Computed values

* a parallel bilayer of WSi2N4 midway between AbBcBbA BcCaCcB and AbBcBbA CaAbAaC stacking, under a vertical pressure of 2 GPa, sites lettered from the bottom, anions in capitals: r2SCAN+rVV10 (remark: not checked against measurements) energy (enthalpy) relative to AbBcBbA BcCaCcB stacking 19.69 meV per unit cell, interlayer spacing between the facing atomic planes 2.916 Å